First-principles data

Task: estimate the DFT (PBEsol) result for TiRuCuSn [I$\bar{4}$m2] (on the lattice of TiRuIrSn).
Answer: ρλ perpendicular to the c-axis 12.01 10⁻¹⁶ Ω m² and ρ$_{0λ}$ along c 17.35 10⁻¹⁶ Ω m²

Q: What does DFT (PBEsol) give for BaRhGeSi$_2$ [I4mm]?
A: The ρλ perpendicular to the c-axis is 20.32 10⁻¹⁶ Ω m², the ρ$_{0λ}$ along c is 17.75 10⁻¹⁶ Ω m², the ν$_H$ is 0.285, the longitudinal sound speed in the polycrystalline material is 5.044 km/s, the polycrystalline transverse sound velocity is 2.767 km/s and the elastic-constant Debye temperature T$_D$ is 341.7 K.

Task: estimate the DFT (PBEsol) result for Zr$_2$Rh$_3$Si [R$\bar{3}$m].
Answer: ρλ perpendicular to the c-axis 16.95 10⁻¹⁶ Ω m², ρ$_{0λ}$ along c 6.911 10⁻¹⁶ Ω m², ν$_H$ 0.314, longitudinal sound speed in the polycrystalline material 5.981 km/s, polycrystalline transverse sound velocity 3.115 km/s and elastic-constant Debye temperature T$_D$ 415.4 K

Task: estimate the r2SCAN meta-GGA result for ScVN$_2$ [R$\bar{3}$m] (on the lattice of ScTiN2).
Answer: ρλ perpendicular to the c-axis 9.944 10⁻¹⁶ Ω m² and ρ$_{0λ}$ along c 20.52 10⁻¹⁶ Ω m²

Task: estimate the DFT (PBEsol) result for Ba [Im-3m] (+3% biaxial strain in the (001) plane).
Answer: ρλ perpendicular to the c-axis 23.71 10⁻¹⁶ Ω m², ρ$_{0λ}$ along c 25.27 10⁻¹⁶ Ω m², E$_{strain}$ 3.827 meV atom⁻¹ and direction-averaged in-plane stress σ$_{ip}$ (positive for tension) 0.346 GPa

Task: estimate the r2SCAN meta-GGA result for TaInS2 [P-6m2] (+1.2% uniaxial strain along [0001]).
Answer: ρλ perpendicular to the c-axis 17.60 10⁻¹⁶ Ω m², ρ$_{0λ}$ along c 35.47 10⁻¹⁶ Ω m², E$_{strain}$ 1.321 meV atom⁻¹ and longitudinal stress in uniaxial tension (+) or compression (−) 1.481 GPa

Q: What does DFT (PBEsol) give for WNb$_2$Mo$_3$ [P4/mmm]?
A: The ρλ perpendicular to the c-axis is 7.123 10⁻¹⁶ Ω m², the ρ$_{0λ}$ along c is 8.379 10⁻¹⁶ Ω m², the ν$_H$ is 0.318, the longitudinal sound speed in the polycrystalline material is 5.886 km/s, the polycrystalline transverse sound velocity is 3.044 km/s and the elastic-constant Debye temperature T$_D$ is 402.3 K.

Task: estimate the DFT (PBEsol) result for SrLaPt$_2$Ga$_2$ [P$\bar{3}$m1].
Answer: ρλ perpendicular to the c-axis 12.93 10⁻¹⁶ Ω m², ρ$_{0λ}$ along c 17.76 10⁻¹⁶ Ω m², ν$_H$ 0.372, longitudinal sound speed in the polycrystalline material 3.380 km/s, polycrystalline transverse sound velocity 1.525 km/s and elastic-constant Debye temperature T$_D$ 180.7 K

Q: What does DFT (PBEsol) give for HfTaC$_2$ [R$\bar{3}$m]?
A: The ρλ perpendicular to the c-axis is 10.38 10⁻¹⁶ Ω m² and the ρ$_{0λ}$ along c is 9.708 10⁻¹⁶ Ω m².

Task: estimate the r2SCAN meta-GGA result for Sc$_2$PdRh [P4/mmm].
Answer: ρλ perpendicular to the c-axis 13.82 10⁻¹⁶ Ω m² and ρ$_{0λ}$ along c 7.917 10⁻¹⁶ Ω m²

Task: estimate the r2SCAN meta-GGA result for BaAuZn$_2$ [R3m] (on the lattice of BaCuZn2).
Answer: ρλ perpendicular to the c-axis 10.47 10⁻¹⁶ Ω m² and ρ$_{0λ}$ along c 37.84 10⁻¹⁶ Ω m²

Q: What does r2SCAN meta-GGA give for VIrAl2 [P4/mmm]?
A: The ρλ perpendicular to the c-axis is 7.965 10⁻¹⁶ Ω m² and the ρ$_{0λ}$ along c is 21.63 10⁻¹⁶ Ω m².

Task: estimate the DFT (PBEsol) result for BaAsSi [P-6m2].
Answer: ρλ perpendicular to the c-axis 12.94 10⁻¹⁶ Ω m² and ρ$_{0λ}$ along c 24.38 10⁻¹⁶ Ω m²

Task: estimate the r2SCAN meta-GGA result for V$_2$Mo [I4/mmm].
Answer: ρλ perpendicular to the c-axis 4.760 10⁻¹⁶ Ω m² and ρ$_{0λ}$ along c 6.162 10⁻¹⁶ Ω m²

Task: estimate the DFT (PBEsol) result for Ni$_2$HfGe$_2$ [I4/mmm].
Answer: ρλ perpendicular to the c-axis 12.77 10⁻¹⁶ Ω m², ρ$_{0λ}$ along c 7.690 10⁻¹⁶ Ω m², ν$_H$ 0.355, longitudinal sound speed in the polycrystalline material 4.853 km/s, polycrystalline transverse sound velocity 2.303 km/s and elastic-constant Debye temperature T$_D$ 317.9 K

Q: What does DFT (PBEsol) give for Ru$_2$Rh [I4/mmm]?
A: The ρλ perpendicular to the c-axis is 4.045 10⁻¹⁶ Ω m² and the ρ$_{0λ}$ along c is 6.886 10⁻¹⁶ Ω m².

Q: What does DFT (PBEsol) give for ScRu$_3$B$_2$ [P6/mmm]?
A: The ρλ perpendicular to the c-axis is 13.14 10⁻¹⁶ Ω m², the ρ$_{0λ}$ along c is 8.209 10⁻¹⁶ Ω m², the ν$_H$ is 0.302, the longitudinal sound speed in the polycrystalline material is 6.993 km/s, the polycrystalline transverse sound velocity is 3.723 km/s and the elastic-constant Debye temperature T$_D$ is 535.4 K.

Task: estimate the r2SCAN meta-GGA result for PdSn [P6$_3$/mmc] (on the lattice of AuSn).
Answer: ρλ perpendicular to the c-axis 8.147 10⁻¹⁶ Ω m² and ρ$_{0λ}$ along c 16.41 10⁻¹⁶ Ω m²

Task: estimate the BEEF-vdW result for ZrIr$_2$Cu [P4/mmm].
Answer: ρλ perpendicular to the c-axis 8.833 10⁻¹⁶ Ω m² and ρ$_{0λ}$ along c 21.93 10⁻¹⁶ Ω m²

Task: estimate the r2SCAN meta-GGA result for SrAu$_2$In [R$\bar{3}$m].
Answer: ρλ perpendicular to the c-axis 9.738 10⁻¹⁶ Ω m² and ρ$_{0λ}$ along c 23.25 10⁻¹⁶ Ω m²

Task: estimate the DFT (PBEsol) result for TaAu3 [P4/mmm].
Answer: ρλ perpendicular to the c-axis 7.309 10⁻¹⁶ Ω m² and ρ$_{0λ}$ along c 13.41 10⁻¹⁶ Ω m²

Task: estimate the DFT (PBEsol) result for Be$_2$Ti [P6/mmm].
Answer: ρλ perpendicular to the c-axis 10.00 10⁻¹⁶ Ω m² and ρ$_{0λ}$ along c 7.257 10⁻¹⁶ Ω m²

Task: estimate the DFT (PBEsol) result for Ba$_2$RuRhGe$_2$ [P$\bar{4}$m2].
Answer: ρλ perpendicular to the c-axis 21.79 10⁻¹⁶ Ω m², ρ$_{0λ}$ along c 26.25 10⁻¹⁶ Ω m², ν$_H$ 0.202, longitudinal sound speed in the polycrystalline material 2.954 km/s, polycrystalline transverse sound velocity 1.804 km/s and elastic-constant Debye temperature T$_D$ 201.6 K

Q: What does DFT (PBEsol) give for MgYNi$_2$Ga$_2$ [P$\bar{3}$m1]?
A: The ρλ perpendicular to the c-axis is 8.702 10⁻¹⁶ Ω m², the ρ$_{0λ}$ along c is 12.88 10⁻¹⁶ Ω m², the ν$_H$ is 0.313, the longitudinal sound speed in the polycrystalline material is 5.024 km/s, the polycrystalline transverse sound velocity is 2.622 km/s and the elastic-constant Debye temperature T$_D$ is 344.9 K.

Q: What does GAM give for NbPtZn [P-6m2]?
A: The ρλ perpendicular to the c-axis is 17.90 10⁻¹⁶ Ω m² and the ρ$_{0λ}$ along c is 6.925 10⁻¹⁶ Ω m².

Task: estimate the DFT (PBEsol) result for Ca$_4$AgZn [P4/mmm].
Answer: ρλ perpendicular to the c-axis 14.58 10⁻¹⁶ Ω m², ρ$_{0λ}$ along c 14.74 10⁻¹⁶ Ω m², ν$_H$ 0.254, longitudinal sound speed in the polycrystalline material 3.962 km/s, polycrystalline transverse sound velocity 2.276 km/s and elastic-constant Debye temperature T$_D$ 244.3 K

Q: What does DFT (PBEsol) give for SrRhAs [P6$_3$/mmc]?
A: The ρλ perpendicular to the c-axis is 8.094 10⁻¹⁶ Ω m², the ρ$_{0λ}$ along c is 47.31 10⁻¹⁶ Ω m², the ν$_H$ is 0.330, the longitudinal sound speed in the polycrystalline material is 4.335 km/s, the polycrystalline transverse sound velocity is 2.185 km/s and the elastic-constant Debye temperature T$_D$ is 258.3 K.

Q: What does BEEF-vdW give for rhodium monoboride [I4$_1$md]?
A: The ρλ perpendicular to the c-axis is 18.05 10⁻¹⁶ Ω m² and the ρ$_{0λ}$ along c is 19.53 10⁻¹⁶ Ω m².

Q: What does r2SCAN meta-GGA give for TiRuGe [P$\bar{6}$m2]?
A: The ρλ perpendicular to the c-axis is 9.436 10⁻¹⁶ Ω m² and the ρ$_{0λ}$ along c is 9.494 10⁻¹⁶ Ω m².

Q: What does DFT (PBEsol) give for tetragonal AlPdBaSi₂ [No. 107]?
A: The ρλ perpendicular to the c-axis is 18.61 10⁻¹⁶ Ω m², the ρ$_{0λ}$ along c is 17.57 10⁻¹⁶ Ω m², the ν$_H$ is 0.268, the longitudinal sound speed in the polycrystalline material is 5.130 km/s, the polycrystalline transverse sound velocity is 2.890 km/s and the elastic-constant Debye temperature T$_D$ is 351.9 K.

Q: What does BLYP give for palladium [Fm$\bar{3}$m] (-0.8% uniaxial strain along [111])?
A: The ρλ perpendicular to the c-axis is 5.046 10⁻¹⁶ Ω m², the ρ$_{0λ}$ along c is 4.520 10⁻¹⁶ Ω m², the E$_{strain}$ is 0.271 meV atom⁻¹ and the longitudinal stress in uniaxial tension (+) or compression (−) is -0.806 GPa.

Task: estimate the DFT (PBEsol) result for SrRhGa$_3$ [I4mm].
Answer: ρλ perpendicular to the c-axis 9.620 10⁻¹⁶ Ω m², ρ$_{0λ}$ along c 16.85 10⁻¹⁶ Ω m², ν$_H$ 0.325, longitudinal sound speed in the polycrystalline material 4.110 km/s, polycrystalline transverse sound velocity 2.094 km/s and elastic-constant Debye temperature T$_D$ 258.3 K